First-principles data

RbBeP [Cmce] by r2SCAN+rVV10 => magnetic moment 0.00 μ_B/atom
AlCrO2 [R-3m] by r2SCAN+U => modulus of rigidity 98 GPa, Young's modulus 249 GPa
chalcopyrite copper gallium telluride by PBEsol => average volume per atom 26.8 Å³ per atom
Cu2Cl3 [Imm2] by r2SCAN+rVV10 => bulk modulus K 24 GPa